DFT results

- ordered W0.5Mo0.5Ge0.25Si1.75 (P4mm), neutral W vacancy (next to 4 Ge and 6 Si), supercell size: 48 atoms: r2SCAN+SOC electronic DOS in a window of about ±0.4 eV centered on the Fermi energy 0.168 states/eV per atom
- ordered SnS1.5Te0.5 (P3m1), neutral Te vacancy, supercell size: 24 atoms: LDA electronic DOS in a window of about ±0.4 eV centered on the Fermi energy 0.306 states/eV per atom
- Ru6RhAl7 (P4/mmm): PBEsol bulk modulus K 219 GPa
- ScAgZn2 (F-43m), neutral Zn vacancy (next to 4 Sc and 4 Zn), 32-atom simulation cell, with respect to the elemental phases: r2SCAN+SOC (remark: doubtful: it includes the strain energy of another functional's geometry) formation energy 0.86 eV
- K2LaReN4 (I-4): PET-OMat-S (machine-learned potential) (remark: doubtful: it relaxed to a cell whose proportions differ from the given one's by over 8%) formation energy -0.67 eV per atom
- Y2FeZnC (P4/mmm), Fe-site Co, substituted fraction x = 1/6: r2SCAN a-axis length 4.962 Å, unit-cell parameter c 3.627 Å, average nearest-neighbor distance at the 2-coordinate dopant site 1.815 Å, ΔV_atom/V_atom 0.014 %
- BaPdTe, (110) film, about 11 Å thick (on the ordered crystal's own axes), with Sr for the outermost Ba: LDA E_vac − E_CBM 3.10 eV
- Rb6TaNbSe6Te2 (Cm): PET-OMAD-S+D3(BJ) (machine-learned potential) Voigt–Reuss–Hill shear modulus 8.79 GPa, aggregate Young's modulus Y (VRH) 22.80 GPa, frequency of the highest optical mode at Γ in the computed cell 323.6 cm-1, enthalpy of mixing ΔH_mix from the Cmc21 end members Rb3NbSe3Te and Rb3TaSe3Te -0.016 meV atom⁻¹, Voigt-Reuss-Hill Poisson ratio ν_VRH 0.296, polycrystalline longitudinal sound velocity 2.554 km/s
- LuNiIn (P-62m): optPBE-vdW electronic DOS in a window of about ±0.4 eV centered on the Fermi energy 0.657 states/eV per atom
- Rh2CoSe6, (100) slab, ca. 9 Å thick, in the ordered crystal's own setting: optB88-vdW calculated band gap E_g 0.00 eV
- Sc3Ir3Ge2Si (P31m), neutral Sc-on-Ir antisite, supercell size: 27 atoms: TPSS electronic DOS in a window of about ±0.4 eV centered on the Fermi energy 0.324 states/eV per atom
- 1T-NbTe2, Nb-site Ti, substituted fraction x = 1/9: OFR2 (remark: doubtful: it includes the strain energy of another functional's geometry) ΔE_sub -0.92 eV
- CdBi2PbO6 (R3), O-site N (site 1 of 2), substituted fraction x = 1/24: HSE06 total spin magnetic moment of the cell 1 Bohr magnetons, largest atomic spin magnetic moment 0.722 Bohr magnetons
- V3C(010) slab (Pnma), slab thickness = 9.8 Å: SevenNet-0 (machine-learned potential) E_surf 3.07 J/m2
- AgCu8 (R-3): EAM (force field) elastic stiffness constant C44 40.52 GPa, Voigt-Reuss-Hill Poisson ratio ν_VRH 0.359, polycrystalline longitudinal sound velocity 4.714 km/s, polycrystalline shear wave velocity 2.209 km/s, θ_D^el 318.8 K
- TaWSi (Pnma), neutral W vacancy, supercell size: 24 atoms: v2-sregTM electronic DOS in a window of about ±0.4 eV centered on the Fermi energy 0.487 states/eV per atom
- Pt3Cu2Al10 (I4/mmm), neutral Al vacancy (next to 4 Cu), 30-atom simulation cell, with respect to the elemental phases: r2SCAN+SOC (remark: doubtful: it includes the strain energy of another functional's geometry) formation energy 2.36 eV
- Sc4PSe2S (P2/m), neutral Se-on-S antisite, supercell size: 32 atoms: HSE06 electronic DOS in a window of about ±0.4 eV centered on the Fermi energy 0.362 states/eV per atom
- CaCuSb (P6_3/mmc), Sb-site Sn, substituted fraction x = 1/8: PBEsol a-axis length 4.407 Å, unit-cell parameter c 8.006 Å, average nearest-neighbor distance at the 3-coordinate dopant site 2.552 Å, ΔV_atom/V_atom -0.693 %
- delta-AuSn (P63/mmc), W substituting for Au, 1 in 16: r2SCAN+D3(BJ)-ATM electronic DOS in a window of about ±0.4 eV centered on the Fermi energy 0.418 states/eV per atom
- VSe2H, neutral vanadium vacancy in a sheet, 48-atom simulation cell, with respect to the elemental phases: PBEsol (remark: doubtful) formation energy 6.45 eV
- Sc2IrCu (P4/mmm): HSE06 electronic DOS in a window of about ±0.4 eV centered on the Fermi energy 0.461 states/eV per atom
- CaWO4(100) slab (I4_1/amd), slab thickness = 11.0 Å: PBEsol calculated E_g^dir 4.373 eV
- Mg2La3Au3Sn (Amm2): PBEsol volume per atom 24.4 A^3/atom